Q: What does HSE06 hybrid DFT give for V_O near the a-Al₂O₃/a-InGaZnO₄ interface (2.5 Å from interface 2 in a-InGaZnO₄, coordinated by 1 Ga, 2 In and 1 Zn) (remark: one site in one model; one charge is only metastable; the glass itself may hold the carrier; a nearby site is lower; a lower state of another sort isn't counted; a lower structure may be missing; this method missed its lab check; includes rebonding)?
A: The vertical charge transition level above the VBM of amorphous InGaZnO₄ (charge +1 → +2) is 0.87 eV, the E_relax after vertical transition (+1 → +2) is 2.37 eV and the configuration coordinate displacement ΔQ for the +2/+1 transition is 23.1 amu^½ Å.

Q: What does HSE06 hybrid DFT give for V_O near the a-SiO₂/a-InGaZnO₄ interface (layer: amorphous InGaZnO₄, distance from interface 1: 1.3 Å, bonded atoms: 1 Ga + 2 In) (remark: one site in one model; one charge is only metastable; the glass itself may hold the carrier; not converged with the cell's size; a lower structure may be missing; this method missed its lab check; includes rebonding)?
A: The vertical charge transition level above the VBM of amorphous InGaZnO₄ (charge +1 → +2) is 1.11 eV, the E_relax after vertical transition (+1 → +2) is 2.34 eV and the configuration coordinate displacement ΔQ for the +2/+1 transition is 18.7 amu^½ Å.